We ran r2SCAN on CrBi₂O₆ in Aea2 and found that its hole Fröhlich parameter αh is 5.12, its polaron binding energy Ep (holes) is 239 meV and its mean energy of the longitudinal polar phonons is 43 meV.
We ran r2SCAN on W₂AgYO₈ in C2/m and found that its hole Fröhlich parameter αh is 5.76 and its mean energy of the longitudinal polar phonons is 52 meV.
We ran r2SCAN+rVV10 and r2SCAN on 3R-MoS₂ and found that its hole Fröhlich parameter αh is 0.009, its polaron binding energy Ep (holes) is 0.45 meV, its hole effective mass including the polaron correction is 0.74 m_e and its mean energy of the longitudinal polar phonons is 50 meV.
When WNd₂O₆ in P2₁2₁2₁ is calculated with r2SCAN, the hole Fröhlich parameter αh is 8.86 and the mean energy of the longitudinal polar phonons is 68 meV.